First-principles data

Formula  Case  Theory  Remark  Result
clean (110) surface of NiAl  surface Ni atom (bonded to H, 6 Al and 4 Ni, and to Si of the adsorbate; level with the adsorbate-free surface's top heavy atom) beside reacted SiH3Cl (split into SiH3 (on Ni) and Cl (on Al and Ni)), adsorbed at a surface density of 1.08 × 10¹⁴ per cm²  RPBE ΔSCF on r2SCAN+rVV10 geometries  its lab check passed, but had no case like this; other products may be lower  binding energy E_b of the nickel 2p3/2 level with respect to the Fermi energy after calibration to one experimental line 853.09 eV; nickel 2p3/2 core-electron binding energy shift (ΔCEBE) from the same level in the substrate 0.21 eV
bare (010) surface of NiSi (space group Pnma, b < a and b < c)  surface Ni atom (bonded to 4 Si, and to Br of the adsorbate; 0.2 Å above the adsorbate-free surface's top heavy atom) beside intact adsorbed SiBr4, adsorbed at a surface density of 0.89 × 10¹⁴ per cm²  RPBE ΔSCF on r2SCAN+rVV10 geometries  its lab check passed, but had no case like this; the thin slab distorts; the surface is metastable, as it has a lower form; its calibration, in a metal, may not carry over; at best metastable, as a reacted form is lower  binding energy E_b of the nickel 2p3/2 level with respect to the Fermi energy after calibration to one experimental line 852.87 eV